First-principles data

formula, space group, system, method, "distance from the W atom to its nearest neighbour, Te (charge -1) [Å]", displacement of the W atom from the lattice site (charge -1) [Å], "distance from the W atom to its nearest neighbour, Zn (charge -2) [Å]", displacement of the W atom from the lattice site (charge -2) [Å]
ZnTe, F-43m, W on Zn's site, DD-RSH-CAM, 2.71, 0.08, 2.65, 2.64